ordered Ba0.5Sr0.5TiO3 (space group Fm-3m, #225) by r2SCAN meta-GGA → mean electron effective mass 0.62 m_e
3R-WS2 by GLLB-SC (remark: doubtful) → mean electron effective mass 0.58 m_e